| Crystal | Space group | Method | Density of states at the Fermi level [per eV per atom] |
|---|---|---|---|
| V$_4$Mn$_3$Ga | Pmmm | r2SCAN | 0.63 |
| LaRhSi$_3$ | I4mm | r2SCAN | 0.36 |
| LaY$_2$Ni$_4$Al$_2$ | C2/m | r2SCAN | 0.67 |
| Cr$_3$Rh$_3$Ir$_2$ | Immm | r2SCAN | 0.81 |